First-principles data

[r2SCAN] CsHfReN4 (R-3m), (0001)-oriented surface: surface energy per unit area = 0.10 J/m²
[r2SCAN] YNi4Ru (Cmmm), (010)-oriented surface: surface energy per unit area = 2.13 J/m²
[r2SCAN] W35C36 (Cm), (201)-oriented surface: surface energy per unit area = 3.51 J/m²
[PBEsol] SrZr2N3 (P-3m1), (01-13)-oriented surface: surface energy per unit area = 1.29 J/m²